Al3BN4 (space group No. 215), -0.5% biaxial strain in the (110) plane
functional: hybrid DFT (HSE06)
calculated bandgap energy: 4.61 eV